## MgHfZr2 [Pmm2]
PBE results
remark: doubtful
mean carrier speed at the Fermi energy: 1.972 10⁵ m/s

## IrMnTi₂ [P4/mmm], using the Ti₂MnCo cell parameters
PBE results
remark: doubtful
mean carrier speed at the Fermi energy: 3.957 10⁵ m/s

## hcp Re [P6₃/mmc]
PBEsol results
remark: doubtful
mean carrier speed at the Fermi energy: 5.165 10⁵ m/s

## WSeTe [P3m1]
LDA (VWN) results
mean carrier speed at the Fermi energy: 3.369 10⁵ m/s

## Al₂Ni [P3̄m1], -2.4% uniaxial deformation along [0001], cell otherwise fixed
r2SCAN results
remark: doubtful
mean carrier speed at the Fermi energy: 6.303 10⁵ m/s

## SnAsGe₂ [Pmm2], at a pressure of 8 GPa
LDA results
mean carrier speed at the Fermi energy: 10.05 10⁵ m/s

## L10 NiCu [P4/mmm]
r2SCAN results
mean carrier speed at the Fermi energy: 3.224 10⁵ m/s

## AlInNSb [R3m]
r2SCAN results
remark: doubtful
mean carrier speed at the Fermi energy: 5.216 10⁵ m/s

## Nb₂AsP [Imm2], +2% biaxial (100) strain at constant perpendicular cell length
PBE+SOC results
remark: doubtful: the k-mesh, or the interpolation on it, may be too coarse
mean carrier speed at the Fermi energy: 3.139 10⁵ m/s

## Ru₂NbTi [Fm3̄m]
r2SCAN results
mean carrier speed at the Fermi energy: 3.526 10⁵ m/s
G_Hill: 82.20 GPa
Young's modulus (Voigt–Reuss–Hill average): 221.5 GPa
c11: 341.3 GPa
c12: 192.4 GPa
c44: 87.82 GPa

## CsCl-type ZrCu, +2% biaxial (111) strain at constant perpendicular cell length
PBEsol results
mean carrier speed at the Fermi energy: 2.825 10⁵ m/s
E(ε) − E(0): 10.97 meV/atom
average in-plane stress (tensile positive): 5.342 GPa

## In₂NSb [R3m]
LAK results
remark: doubtful
mean carrier speed at the Fermi energy: 5.597 10⁵ m/s